Crystal  Space group  Functional  Remark  Elastic Debye temperature [K]  experiment
Ag2S  Cmcm  DFT-PBE  -  138.5  Ag2S (α, monoclinic, P21/c): Debye temperature 70 K
InSc₂Y₃N₆  P3m1, trigonal  DFT-r2SCAN  -  633.3  -
GeSi₄C₅  I4̄m2, tetragonal  GFN1-xTB (tight binding)  -  890.6  -
InAlY₂N₄  R3m, rhombohedral  DFT-PBEsol  -  554.5  -
rock-salt CrN  Fm-3m  DFT-PBE  not the ground state  658.6  -
LiInS2  P3m1  DFT-PBEsol  -  240.1  -
Ge₃Si₃N₈  R3, rhombohedral  DFT-PBEsol  -  769.3  -
In2GaAlS6  P-6m2  PBEsol+D3(BJ)-ATM  -  327.3  -